Simulation summary

Within HSE06, In_i near the a-Al2O3/a-InGaZn4O7 interface (1.6 Å into the amorphous InGaZn4O7 from interface 2, bonded to 5 O at charge +3, bonded to 4 O + 1 Zn at charge +1) (remark: one site in one model; a metastable level; the glass itself may hold the carrier; includes a wider rearrangement of the stack; the defect moves or rebonds away from this site; not converged with the cell's size; this method missed its lab check; includes rebonding) is found to have a vertical level above valence band of amorphous InGaZn4O7 (charge +1 to +2) of 1.26 eV, a relaxation energy after the vertical transition (charge +1 to +2) of 0.96 eV and a mass-weighted displacement ΔQ between the charge states (+2/+1) of 4.4 amu^½ Å.
Within HSE06, Hf-site In near the a-HfO2/a-InGaZn4O7 interface (0.6 Å into the amorphous HfO2 from interface 2, at a site bonded to 7 O) (remark: one site in one model; a metastable level; not converged with the cell's size; this method missed its lab check; includes rebonding) is found to have a vertical level above valence band of amorphous InGaZn4O7 (charge 0 to -1) of 2.69 eV, a relaxation energy after the vertical transition (charge 0 to -1) of 1.70 eV and a mass-weighted displacement ΔQ between the charge states (0/-1) of 6.6 amu^½ Å.